DFT results

CoNi4Al5 (space group P3m1); DFT-r2SCAN (remark: doubtful); mean atomic volume 12.5 A^3/atom
ZrSeS (space group P-3m1); HSE06+D3(BJ); computed Eg^dir 1.494 eV